First-principles data

formula; symmetry; system; functional; minimum optical phonon frequency ω_min at the Γ point (imaginary modes negative) [cm-1]
IrSnNaH₆; P3m1; -; PET-MAD-S 1.6 (machine-learned potential); -65.72
WC-type NbN; P-6m2; -3% uniaxial strain along [11-20], other dimensions held; r2SCAN; 540.9
Ga₂In₂PAs₃; R3m; biaxially strained by +1% in the (10-10) plane; PBEsol; 37.65
K2CaH3F; Immm; -0.5% biaxial strain in the (001) plane; PBEsol; 66.74